Computed values

At the DFT (r2SCAN) level, Mo₂Ni₃Pt₄ in C2/m shows a perceptual lightness L* of 86, a redness (a*) of -2, a colour coordinate b* of -2 and a C* of 2.
According to DFT (r2SCAN), YPt₂Ge in Cmcm has a perceptual lightness L* of 74, a redness (a*) of 1, a colour coordinate b* of -1 and a C* of 1.
According to DFT (r2SCAN), Ir₃Sn₇ in Im-3m has a perceptual lightness L* of 78, a redness (a*) of -3, a colour coordinate b* of -1 and a C* of 3.
According to DFT (r2SCAN), Mg₅Pt₆Sb in Immm has a perceptual lightness L* of 79, a redness (a*) of 1, a colour coordinate b* of 2 and a C* of 3.